{"formula": "H interstitial near the amorphous HfO2/amorphous SiO2 interface", "case": "on the a-SiO2 side, 4.0 Å from interface 2, bonds: 1 O at charge +1, 1 Si at charge -1, Fermi level at the valence band maximum of a-HfO2, chemical potential from H2 molecules", "xc": "r2SCAN", "remark": "one site in one model; not checked against measurements", "defect formation energy E_f for q = 0 [eV]": 2.28}
{"formula": "one added water molecule (whole or as two hydroxyls) in amorphous In-Ga oxide (In:Ga = 1:5)", "case": "at a site beside a void where it rests at charge 0 as two hydroxyls, with O bonded to Ga at 1.85 Å, Ga at 2.17 Å, and O bonded to Ga at 1.87 Å, Ga at 1.94 Å, Fermi level at the conduction band minimum, against water vapour", "xc": "DD-PBE0", "remark": "a learned potential made the glass; not checked against measurements, and a related check on crystals missed; without dispersion; one site in one model", "E^f (q = 0) [eV]": -0.41}
{"formula": "N on O's site in amorphous Ga2O3", "case": "at an O site originally bonded to Ga at 1.84 Å, Ga at 1.84 Å, Ga at 1.91 Å, Fermi level at the conduction band minimum, against ½N2 and ½O2", "xc": "r2SCAN", "remark": "a learned potential made the glass; not checked against measurements, and a related check on crystals missed; a single hole may be bound too weakly; one site in one model; may include the glass's own relaxation", "E^f (q = 0) [eV]": 4.16}
{"formula": "Nb(N(CH3)2)3 adsorbed on NbSi2(10-12) terminated by a plane of Si atoms", "xc": "r2SCAN+rVV10//rev-vdW-DF2", "remark": "the same calculation in rev-vdW-DF2 missed its lab check", "E_f (vs. Nb(s), CH4(g), NH3(g), H2(g)) [eV]": 2.83}